First-principles data

reaction of WCl4F with HF to form WCl3F2 and HCl in the gas phase by PW6B95-D3(BJ)//ωB97X-D3(BJ) (remark: the same calculation in ωB97M-V missed its lab check on activation energies; strong spin-orbit coupling is left out) -> activation enthalpy at 298 K (from separated reactants, doublet path) 1.3 kJ/mol
clean (001) facet of monoclinic WO3, reaction N2H4 → NHNH2* + H* (dissociative adsorption), 1.08 nm² cell by HSE06-D3(BJ)//r2SCAN+rVV10 (remark: not checked against measurements; charge probably enters the slab's conduction band, so it's sensitive to the k-mesh and method; its electronic state is in doubt) -> reaction energy (from the separated reactants to the product) -0.35 eV
reaction Ru(PhEt)(chd)* → Ru(PhEt)* + chd* on Ru(0001) precovered with 7.5 O per nm², 1.59 nm² cell, PhEt: ethylbenzene, chd: 1,3-cyclohexadiene by harmonic transition-state theory on rev-vdW-DF2 (remark: this method missed its lab check on clean surfaces' barriers; the path may rise further; only an estimate, as no saddle converged; may be too fast, as any rise to the separated fragments isn't counted) -> log10 of the forward rate constant in s⁻¹ (200 °C) -1.6, log10 of the forward rate constant in s⁻¹ (300 °C) 0.9, log10 of the forward rate constant in s⁻¹ (400 °C) 2.6
am-Ga2O3, O atom (bonded to 4 Ga; to 3 Ga without the defect; 3.82 Å from the defect) at an O vacancy (charge +2; the missing O was bonded to 3 Ga; nearest metals Ga at 1.7 Å, Ga at 2.1 Å, Ga at 2.8 Å, Ga at 3.1 Å and Ga at 3.6 Å) by HSE06 on r2SCAN geometries (remark: such values missed their lab check; a learned potential made the glass; includes a lasting rearrangement of the glass) -> quadrupole coupling C_Q of ¹⁷O 3.62 MHz